According to r2SCAN, the CsMgNbO4(111) surface (space group F-43m, #216) has a surface energy γ of 0.49 J m-2. According to r2SCAN, the Ta5Ga2N(114) surface (space group I4/mmm, #139) has a surface energy γ of 2.03 J m-2. At the r2SCAN+rVV10 with HSE06 band edges level, BaSnO3(110) on a Sr2Nb2O7(010) substrate shows a barrier height for holes going from BaSnO3 to Sr2Nb2O7 of 0.0147 eV and a barrier height for electrons going from Sr2Nb2O7 to BaSnO3 of -1.45 eV. According to r2SCAN+rVV10, P-4m2 CdZnTe2(100) [zincblende (110)] on P31c Si3N4(10-10) has a work of separation of 1.07 J m-2, a shortest film–substrate distance of 1.89 Å and an interfacial dipole energy of -0.273 eV. At the r2SCAN+rVV10 with HSE06 band edges level, hexagonal MoS2(0001) on an InN(11-20) substrate shows a barrier height for holes going from MoS2 to InN of -0.0377 eV and a barrier height for electrons going from InN to MoS2 of 0.724 eV. According to r2SCAN+rVV10 with HSE06 band edges, BaTe(100) on a Lu2O3(100) substrate, coincidence cell 2 has a barrier height for holes going from BaTe to Lu2O3 of 1.79 eV and a barrier height for electrons going from Lu2O3 to BaTe of -1.88 eV. According to rev-vdW-DF2, o-MgB12C2 has a ΔE_f of -0.18 eV atom⁻¹. According to r2SCAN, SrLa5Ga5SiO18 (space group P3, #143) has an in-plane strain for the best match to the GaN(0001) substrate without symmetry breaking of 0.8 %, a MCIA on GaN(0001) (mismatch ≤ 2%) of 26 Å², a misfit strain ε on the GaN(0001) substrate (optimal simple match with symmetry preserved) of 0.8 % and a lattice mismatch strain with the GaN(0001) substrate at the best simple match of 0.8 %.